Calculated properties

compound & system & functional & remark & result \\
\hline
a-InGaO (In:Ga = 2:1) & In atom (bonded to 6 O; 2.93 Å from the defect) at interstitial H (charge -1; as a hydroxyl; nearest metals Ga at 2.5 Å, In at 2.5 Å, In at 2.9 Å, In at 2.9 Å and Ga at 2.9 Å) & HSE06 on r²SCAN geometries & such values missed their lab check, which had only other elements; a learned potential made the glass; metals trap two of the electrons, and in HSE06 such forms are almost never as stable as charge +1; includes a lasting rearrangement of the glass & ¹¹⁵In quadrupolar coupling constant C_Q 276 MHz \\
a-InZnO (In:Zn = 5:1) & In atom (bonded to 4 O; to 5 O without the defect; 2.77 Å from the defect) at an O vacancy (charge +2; the missing O was bonded to 3 In; nearest metals In at 2.3 Å, In at 2.5 Å, In at 2.8 Å, In at 3.2 Å and In at 3.2 Å) & LAK on r²SCAN geometries & such values missed their lab check, which had only other elements; a learned potential made the glass & ¹¹⁵In quadrupolar coupling constant C_Q 306 MHz \\
a-InZnO (In:Zn = 2:1) & In atom (bonded to 6 O; 3.80 Å from the defect) at an O vacancy holding two H (charge +2; as one H on metal and a hydroxyl; the missing O was bonded to 4 In; nearest metals In at 1.9 Å, In at 2.0 Å, In at 2.4 Å, In at 2.6 Å and In at 3.3 Å) & DFT-r2SCAN & such values missed their lab check, which had only other elements; a learned potential made the glass; includes a lasting rearrangement of the glass; the sign means little, as η is near 1 & ¹¹⁵In quadrupolar coupling constant C_Q 197 MHz; EFG tensor asymmetry 0.93 \\
non-crystalline In–Ga–Zn oxide with [In]:[Ga]:[Zn] = 3:1:1 & In atom (bonded to 6 O; 3.11 Å from the defect) at an O vacancy holding two H (charge +2; as one H on metal and a hydroxyl; the missing O was bonded to 3 In and 1 Zn; nearest metals In at 2.1 Å, In at 2.2 Å, Zn at 2.7 Å, In at 2.7 Å and Zn at 2.9 Å) & HSE06 on r²SCAN geometries & such values missed their lab check, which had only other elements; a learned potential made the glass & ¹¹⁵In quadrupolar coupling constant C_Q -149 MHz \\
a-InGaO (In:Ga = 3:1) & In atom (bonded to 6 O; to 5 O without the defect; 3.69 Å from the defect) at an O vacancy holding one H (charge +1; as H on metal; the missing O was bonded to 4 In; nearest metals In at 2.2 Å, In at 2.3 Å, In at 2.3 Å, In at 2.4 Å and In at 3.6 Å) & DFT-r2SCAN & such values missed their lab check, which had only other elements; a learned potential made the glass; the sign means little, as η is near 1 & ¹¹⁵In quadrupolar coupling constant C_Q 176 MHz; EFG tensor asymmetry 0.93 \\
a-InGaO (In:Ga = 1:1) & In atom (bonded to 4 O and 1 H; to 5 O without the defect; 1.84 Å from the defect) at an O vacancy holding one H (charge +1; as H on metal; the missing O was bonded to 1 In and 2 Ga; nearest metals Ga at 1.6 Å, In at 2.1 Å, Ga at 2.1 Å, In at 3.5 Å and Ga at 3.7 Å) & HSE06 on r²SCAN geometries & such values missed their lab check, which had only other elements; a learned potential made the glass & ¹¹⁵In quadrupolar coupling constant C_Q 258 MHz \\
amorphous In2O3 & In atom (bonded to 6 O; to 5 O without the defect; 2.83 Å from the defect) at interstitial H (charge -1; as a hydroxyl; nearest metals In at 2.5 Å, In at 2.6 Å, In at 2.8 Å, In at 2.8 Å and In at 3.0 Å) & DFT-r2SCAN & such values missed their lab check, which had only other elements; a learned potential made the glass; it may ionize in a larger cell; metals trap two of the electrons, and in HSE06 such forms are almost never as stable as charge +1; includes a lasting rearrangement of the glass & ¹¹⁵In quadrupolar coupling constant C_Q 309 MHz; EFG tensor asymmetry 0.50 \\
amorphous In-Ga-Zn oxide (In:Ga:Zn = 3:2:1) & In atom (bonded to 5 O and 1 H; to 6 O without the defect; 1.90 Å from the defect) at interstitial H (charge -1; as H on metal; nearest metals In at 1.8 Å, In at 1.9 Å, Zn at 3.0 Å, In at 3.2 Å and Ga at 3.2 Å) & DFT-r2SCAN & such values missed their lab check, which had only other elements; a learned potential made the glass; usually not the lowest form at this charge; includes a lasting rearrangement of the glass & ¹¹⁵In quadrupolar coupling constant C_Q 205 MHz; EFG tensor asymmetry 0.41 \\
non-crystalline In–Ga–Zn oxide with [In]:[Ga]:[Zn] = 10:1:1 & In atom (bonded to 5 O at 2.10 to 2.28 Å), defect-free, quenched sample 5 & DFT-r2SCAN & such values missed their lab check, which had only other elements; a learned potential made the glass & ¹¹⁵In quadrupolar coupling constant C_Q 213 MHz; EFG tensor asymmetry 0.65 \\
amorphous InGaZnO4 & In atom (bonded to 5 O; to 6 O without the defect; 2.66 Å from the defect) at an O vacancy (charge +2; the missing O was bonded to 2 In and 2 Ga; nearest metals In at 2.2 Å, Ga at 2.3 Å, Ga at 2.4 Å, In at 2.7 Å and Ga at 3.3 Å) & LAK on r²SCAN geometries & such values missed their lab check, which had only other elements; a learned potential made the glass & ¹¹⁵In quadrupolar coupling constant C_Q -313 MHz \\
non-crystalline In–Ga–Zn oxide with [In]:[Ga]:[Zn] = 2:1:3 & In atom (bonded to 6 O; 2.60 Å from the defect) at interstitial H (charge -1; as a hydroxyl; nearest metals Zn at 2.4 Å, Ga at 2.4 Å, In at 2.6 Å, In at 2.8 Å and Zn at 3.0 Å) & HSE06 on r²SCAN geometries & such values missed their lab check, which had only other elements; a learned potential made the glass; metals trap two of the electrons, and in HSE06 such forms are almost never as stable as charge +1 & ¹¹⁵In quadrupolar coupling constant C_Q -176 MHz \\
a-InZnO (In:Zn = 1:2) & In atom (bonded to 5 O at 2.09 to 2.19 Å), defect-free, quenched sample 4 & DFT-r2SCAN & such values missed their lab check, which had only other elements; a learned potential made the glass & ¹¹⁵In quadrupolar coupling constant C_Q 301 MHz; EFG tensor asymmetry 0.43 \\
non-crystalline In–Ga–Zn oxide with [In]:[Ga]:[Zn] = 2:1:1 & In atom (bonded to 6 O; 3.97 Å from the defect) at an O vacancy with one H 2.3 Å away (charge -1; as H on metal; the missing O was bonded to 1 In, 1 Ga and 1 Zn; the metals nearest to the vacant site are Ga at 1.6 Å, In at 1.8 Å, Zn at 2.6 Å, Zn at 2.9 Å and Ga at 3.4 Å) & DFT-r2SCAN & such values missed their lab check, which had only other elements; a learned potential made the glass; metals trap two of the electrons, and in HSE06 such forms are almost never as stable as charge +1 & ¹¹⁵In quadrupolar coupling constant C_Q 251 MHz; EFG tensor asymmetry 0.63 \\